Calculated properties

HSE06@PBE predicts that Al2TlKF8 [Cmmm] ((001)-plane biaxial strain: +2%, cell clamped out of plane) has a calculated lowest direct bandgap of 7.266 eV.